clean (0001) face of Al2O3 in the alpha phase, surface Al atom (bonded to 3 O, and to Cl of the adsorbate; 0.5 Å above the adsorbate-free surface's top heavy atom) beside the adsorbed product of the step HfCl4 → HfCl3* + Cl*, surface concentration Γ = 0.73 nm⁻²
functional: HSE06 ΔSCF on r2SCAN+rVV10 geometries
remark: its lab check passed, but had no case like this; its calibration, in a metal, may not carry over; the product may have lower forms
core-level Al 2p3/2 binding energy (from the vacuum level of the adsorbate-free surface, calibrated to one measured line): 77.73 eV